First-principles data

formula  method  remark  std. dev. of ΔE_r among sites (O vacancy filling, reactant ½Cl2, charge state 0 to +1, Fermi level at the CB minimum) [eV]
Cl on O's site in amorphous In-Ga oxide (In:Ga = 3:1)  r2SCAN  a learned potential made the glass; not checked against measurements; the sites that gave a value needn't be typical  0.36